formula & symmetry & case & method & remark & hole mass (harmonic mean over directions) [m_e] \\
\hline
Hg3SnS4 & P-43m & under biaxial strain of +1% in the (001) plane & r2SCAN+SOC & doubtful & 0.993 \\
Li2RbBrCl2 & Immm & - & TASK & doubtful & 1.877 \\
IrNaCs2Cl6 & Fm-3m & - & DFT-r2SCAN & - & 2.838 \\
ZnCu2I4 & Fmm2 & - & r2SCAN-L & - & 0.733 \\
Ga3InS4 & R3m & - & rev-vdW-DF2 & - & 0.335 \\
COS & R3m & - & r2SCAN+D3(BJ) & - & 3.583 \\
Cd5HgS3Te3 & Cm & - & mTASK & - & 0.341 \\
Bi3AgS5 & C2/m & (100) biaxial strain, ε∥ = +3%, ε⊥ = 0 & DFT-PBEsol & doubtful & 0.684 \\